Calculated properties

Task: estimate the r2SCAN+rVV10 result for Re/AlN(10-10) (single adatom, bare surface) (remark: functionals disagree on its spin).
Answer: adatom–N bond length (shortest) at the most stable site 1.86 Å, height above the topmost atom of the clean surface at the most stable adsorption site 1.57 Å, Bader charge at the lowest-energy site -0.37 e and absolute Hirshfeld spin moment of the adatom at its most stable site 2.62 μB